Computed values

When Mg4PbS3Se2 (space group C2/m) is calculated with r²SCAN, the mean distance from the Mg site to its 6 nearest neighbours is 2.709 Å. We ran r²SCAN on Zr3Mg2O8 (space group C2/m) and found that its mean distance from the Mg site to its 6 nearest neighbours is 2.296 Å. We ran HSE on SnTi2MgSrO8 (space group Cm) and found that its mean distance from the Mg site to its 6 nearest neighbours is 2.245 Å. We ran r²SCAN on Bi2MgO4 (space group C2/m) and found that its mean distance from the Mg site to its 6 nearest neighbours is 2.155 Å. When Mg5SrTe6 (space group C2/m) is calculated with HSE, the mean distance from the Mg site to its 6 nearest neighbours is 3.005 Å. We ran r²SCAN on BaSr2MgTe4 (space group P2/m) and found that its mean distance from the Mg site to its 6 nearest neighbours is 3.191 Å. When Li2MgThTe4 (space group P2/m) is calculated with r²SCAN, the mean distance from the Mg site to its 6 nearest neighbours is 3.033 Å.